MnFeSe2 [P-4m2]
functional: vdW-DF-cx
density of states within about 0.2 eV of the Fermi level: 0.852 states/eV per atom
mean Fermi velocity: 2.429 10⁵ m/s
spin polarisation near the Fermi level: 6.58 %
largest spin moment on one atom: 1.659 μB

Nb$_6$PtAg [Pm-3]
functional: PBEsol
density of states within about 0.2 eV of the Fermi level: 1.175 states/eV per atom
shear modulus (Hill average): 83.07 GPa
Young's modulus (Hill average): 219.3 GPa
elastic constant C11: 382.1 GPa
elastic constant C12: 113.6 GPa
elastic constant C44: 59.61 GPa

Re$_3$Se$_4$Te$_2$ [P-3m1]
functional: rVV10
density of states within about 0.2 eV of the Fermi level: 1.019 states/eV per atom

Cu$_3$AsS$_4$ [I-42m], +2% [100] uniaxial strain
functional: BEEF-vdW
density of states within about 0.2 eV of the Fermi level: 0.117 states/eV per atom